| Compound | Case | Functional | Remark | Result |
|---|---|---|---|---|
| amorphous In-Ga-Zn oxide (In:Ga:Zn = 1:4:1) | O atom (neighbours Ga at 1.87 Å (which has 4 O), Ga at 1.91 Å (6 O), In at 2.02 Å (4 O)), defect-free, quenched sample 6, 1 eV broadening, energy scale calibrated to ZnO's measured peak | r2SCAN with half a core hole | not checked against measurements; a learned potential made the glass | O K-edge σ_abs at peak 1 of 4 0.86 Mb; cross section at the 2nd of 4 maxima in the O K-edge NEXAFS 0.94 Mb; photoabsorption cross-section σ at the 3rd of 4 O K-edge peaks 0.80 Mb; O K-edge XAS peak cross-section (peak 4 of 4) 0.73 Mb |
| amorphous InGaZnO4 of low density (5.24 g/cm³) | O atom (neighbours Ga at 1.83 Å (which has 4 O), Ga at 1.85 Å (4 O), Zn at 1.94 Å (4 O)), defect-free, quenched sample 6, 1 eV broadening, energy scale calibrated to ZnO's measured peak | r2SCAN with half a core hole | not checked against measurements; a learned potential made the glass | maximum cross section σ_max of the sole O K-edge absorption peak 1.38 Mb |
| amorphous In-Zn-O with In:Zn = 1:3 | O atom (neighbours Zn at 1.96 Å (which has 4 O), Zn at 2.01 Å (4 O), Zn at 2.03 Å (4 O), In at 2.14 Å (5 O)), non-defective cell, melt-quench realization 7, spectrum broadened by 1 eV, photon energies calibrated using the experimental ZnO peak | LAK with a full core hole on r2SCAN geometries | not checked against measurements; a learned potential made the glass | O K-edge σ_abs at peak 1 of 3 1.20 Mb; cross section at the 2nd of 3 maxima in the O K-edge NEXAFS 0.90 Mb; photoabsorption cross-section σ at the 3rd of 3 O K-edge peaks 0.46 Mb |
| amorphous In-Zn-O with In:Zn = 1:2 | O atom (neighbours Zn at 1.92 Å (which has 3 O), Zn at 1.96 Å (4 O), Zn at 2.03 Å (4 O), Zn at 2.06 Å (5 O); 2.75 Å from the defect) at an O vacancy (charge +2; the missing O was bonded to 1 In and 3 Zn; nearest metals In at 2.3 Å, Zn at 2.4 Å, Zn at 2.5 Å, Zn at 2.7 Å and Zn at 3.3 Å), 1 eV line broadening, absolute energy scale set by the measured peak of ZnO | r2SCAN with a full core hole | not checked against measurements; a learned potential made the glass | O K-edge σ_abs at peak 1 of 2 1.11 Mb; cross section at the 2nd of 2 maxima in the O K-edge NEXAFS 0.58 Mb |
| a-InGaZnO (In:Ga:Zn = 2:3:1) | O atom (neighbours Ga at 1.90 Å (which has 5 O), Ga at 1.98 Å (4 O), In at 2.11 Å (5 O), Zn at 2.20 Å (5 O); 2.47 Å from the defect) at an O vacancy (charge 0; the missing O was bonded to 2 In and 2 Ga; nearest metals Ga at 1.6 Å, In at 1.8 Å, In at 2.5 Å, Ga at 2.8 Å and Zn at 2.9 Å), 1 eV line broadening, absolute energy scale set by the measured peak of ZnO | LAK with a full core hole on r2SCAN geometries | not checked against measurements; a learned potential made the glass | O K-edge σ_abs at peak 1 of 3 1.14 Mb; cross section at the 2nd of 3 maxima in the O K-edge NEXAFS 0.78 Mb; photoabsorption cross-section σ at the 3rd of 3 O K-edge peaks 0.31 Mb |
| amorphous In-Zn-O with In:Zn = 5:1 | O atom (neighbours Zn at 2.03 Å (which has 5 O), In at 2.20 Å (5 O), In at 2.23 Å (5 O), In at 2.32 Å (6 O)), non-defective cell, melt-quench realization 4, spectrum broadened by 1 eV, photon energies calibrated using the experimental ZnO peak | r2SCAN with half a core hole | not checked against measurements; a learned potential made the glass | O K-edge σ_abs at peak 1 of 4 0.95 Mb; cross section at the 2nd of 4 maxima in the O K-edge NEXAFS 0.79 Mb; photoabsorption cross-section σ at the 3rd of 4 O K-edge peaks 0.95 Mb; O K-edge XAS peak cross-section (peak 4 of 4) 0.53 Mb |
| amorphous In-Zn-O with In:Zn = 2:1 | O atom (neighbours Zn at 1.97 Å (which has 4 O), In at 2.11 Å (4 O), In at 2.17 Å (6 O); 2.33 Å from the defect) at an O vacancy (charge +2; the missing O was bonded to 3 In and 1 Zn; nearest metals In at 2.1 Å, In at 2.2 Å, Zn at 2.3 Å, In at 2.7 Å and Zn at 3.2 Å), 1 eV line broadening, absolute energy scale set by the measured peak of ZnO | r2SCAN with half a core hole | not checked against measurements; a learned potential made the glass; includes a lasting rearrangement of the glass | O K-edge σ_abs at peak 1 of 4 0.92 Mb; cross section at the 2nd of 4 maxima in the O K-edge NEXAFS 1.05 Mb; photoabsorption cross-section σ at the 3rd of 4 O K-edge peaks 0.59 Mb; O K-edge XAS peak cross-section (peak 4 of 4) 0.42 Mb |
| amorphous Ga-Zn-O with Ga:Zn = 5:1 | O atom (neighbours Ga at 1.81 Å (which has 4 O), Ga at 1.88 Å (4 O), Ga at 1.88 Å (5 O)), non-defective cell, melt-quench realization 5, spectrum broadened by 1 eV, photon energies calibrated using the experimental ZnO peak | r2SCAN with half a core hole | not checked against measurements; a learned potential made the glass | O K-edge σ_abs at peak 1 of 2 1.13 Mb; cross section at the 2nd of 2 maxima in the O K-edge NEXAFS 1.17 Mb |
| amorphous In-Ga-O with In:Ga = 1:2 | O atom (neighbours Ga at 1.89 Å (which has 6 O), In at 2.06 Å (5 O), In at 2.11 Å (5 O)), non-defective cell, melt-quench realization 3, spectrum broadened by 1 eV, photon energies calibrated using the experimental ZnO peak | r2SCAN with half a core hole | not checked against measurements; a learned potential made the glass | O K-edge σ_abs at peak 1 of 2 0.87 Mb; cross section at the 2nd of 2 maxima in the O K-edge NEXAFS 1.12 Mb |
| a-InGaZnO (In:Ga:Zn = 10:1:1) | O atom (of a hydroxyl; neighbours In at 2.14 Å (which has 5 O), In at 2.17 Å (6 O); H at 0.966 Å; 0.97 Å from the defect) at interstitial H (charge +1; as a hydroxyl; nearest metals In at 2.8 Å, Zn at 2.8 Å, In at 2.9 Å, Ga at 3.4 Å and In at 3.7 Å), 1 eV line broadening, absolute energy scale set by the measured peak of ZnO | r2SCAN with half a core hole | not checked against measurements; a learned potential made the glass; includes a lasting rearrangement of the glass | O K-edge σ_abs at peak 1 of 4 0.92 Mb; cross section at the 2nd of 4 maxima in the O K-edge NEXAFS 0.96 Mb; photoabsorption cross-section σ at the 3rd of 4 O K-edge peaks 1.08 Mb; O K-edge XAS peak cross-section (peak 4 of 4) 0.44 Mb |
| amorphous In-Zn-O with In:Zn = 1:5 | O atom (of a hydroxyl; neighbours Zn at 1.98 Å (which has 4 O), Zn at 2.00 Å (4 O), Zn at 2.13 Å (4 O); H at 0.968 Å; 0.97 Å from the defect) at interstitial H (charge +1; as a hydroxyl; nearest metals Zn at 2.5 Å, Zn at 2.5 Å, Zn at 2.6 Å, Zn at 2.7 Å and Zn at 2.8 Å), 1 eV line broadening, absolute energy scale set by the measured peak of ZnO | r2SCAN with a full core hole | not checked against measurements; a learned potential made the glass; includes a lasting rearrangement of the glass | O K-edge σ_abs at peak 1 of 3 1.33 Mb; cross section at the 2nd of 3 maxima in the O K-edge NEXAFS 1.00 Mb; photoabsorption cross-section σ at the 3rd of 3 O K-edge peaks 0.54 Mb |
| amorphous Ga-Zn-O with Ga:Zn = 1:1 | O atom (neighbours Ga at 1.81 Å (which has 4 O), Ga at 1.82 Å (4 O), Zn at 2.03 Å (5 O)), non-defective cell, melt-quench realization 5, spectrum broadened by 1 eV, photon energies calibrated using the experimental ZnO peak | r2SCAN with half a core hole | not checked against measurements; a learned potential made the glass | maximum cross section σ_max of the sole O K-edge absorption peak 1.29 Mb |
| amorphous In-Ga-Zn oxide (In:Ga:Zn = 2:1:1) | O atom (of a hydroxyl; neighbours Ga at 1.98 Å (which has 4 O), Zn at 2.26 Å (5 O), In at 2.28 Å (6 O); H at 1.016 Å; 1.02 Å from the defect) at interstitial H (charge +1; as a hydroxyl; nearest metals Ga at 2.3 Å, Zn at 2.5 Å, In at 2.7 Å, Ga at 2.7 Å and Zn at 2.8 Å), 1 eV broadening, energy scale calibrated to ZnO's measured peak | r2SCAN with a full core hole | not checked against measurements; a learned potential made the glass | O K-edge σ_abs at peak 1 of 3 1.06 Mb; cross section at the 2nd of 3 maxima in the O K-edge NEXAFS 1.53 Mb; photoabsorption cross-section σ at the 3rd of 3 O K-edge peaks 0.40 Mb |
| amorphous Ga-Zn-O with Ga:Zn = 1:5 | O atom (neighbours Ga at 1.77 Å (which has 3 O), Zn at 1.96 Å (4 O), Zn at 2.02 Å (4 O); 1.86 Å from the defect) at an O vacancy (charge +2; the missing O was bonded to 1 Ga and 2 Zn; nearest metals Zn at 2.0 Å, Ga at 2.0 Å, Zn at 2.5 Å, Zn at 3.2 Å and Ga at 3.2 Å), 1 eV line broadening, absolute energy scale set by the measured peak of ZnO | r2SCAN with a full core hole | not checked against measurements; a learned potential made the glass | O K-edge σ_abs at peak 1 of 5 0.80 Mb; cross section at the 2nd of 5 maxima in the O K-edge NEXAFS 0.76 Mb; photoabsorption cross-section σ at the 3rd of 5 O K-edge peaks 0.92 Mb; O K-edge XAS peak cross-section (peak 4 of 5) 0.45 Mb; O K-edge XAS peak cross-section (peak 5 of 5) 0.56 Mb |
| amorphous In-Ga-O with In:Ga = 1:1 | O atom (neighbours Ga at 1.88 Å (which has 4 O), Ga at 1.91 Å (5 O), In at 2.16 Å (5 O)), non-defective cell, melt-quench realization 5, spectrum broadened by 1 eV, photon energies calibrated using the experimental ZnO peak | LAK with a full core hole on r2SCAN geometries | not checked against measurements; a learned potential made the glass | O K-edge σ_abs at peak 1 of 4 1.15 Mb; cross section at the 2nd of 4 maxima in the O K-edge NEXAFS 0.60 Mb; photoabsorption cross-section σ at the 3rd of 4 O K-edge peaks 0.58 Mb; O K-edge XAS peak cross-section (peak 4 of 4) 0.55 Mb |
| amorphous In-Ga-O with In:Ga = 1:5 | O atom (neighbours Ga at 1.82 Å (which has 4 O), Ga at 1.96 Å (5 O), In at 2.04 Å (5 O)), non-defective cell, melt-quench realization 3, spectrum broadened by 1 eV, photon energies calibrated using the experimental ZnO peak | r2SCAN with half a core hole | not checked against measurements; a learned potential made the glass | O K-edge σ_abs at peak 1 of 3 0.91 Mb; cross section at the 2nd of 3 maxima in the O K-edge NEXAFS 0.77 Mb; photoabsorption cross-section σ at the 3rd of 3 O K-edge peaks 1.09 Mb |